Simulation summary

According to DFT (PBEsol), a 4-atom Au cluster on monolayer MoSe2 (unreacted with the surface) (remark: the same calculation in r2SCAN+rVV10 missed its lab check; the flat form isn't level) has an energy of the heaped or upright form less the flat-lying form of -0.95 eV.

According to HSE06+D3(BJ)//r2SCAN+rVV10, an Mg cluster (n = 6) deposited on α-cristobalite SiO2(101) with 4.9 Q³ (single) silanols per nm² (no chemical reaction with the support) (remark: the same calculation in r2SCAN+rVV10 missed its lab check; may include a change of the surface itself; the flat form isn't level) has an energy of the heaped or upright form less the flat-lying form of -0.75 eV.